Na4SeO5 in I4 by r²SCAN -> nearest neighbours (Se–O) 1.70 Å, nearest neighbours (Na–O) 2.27 Å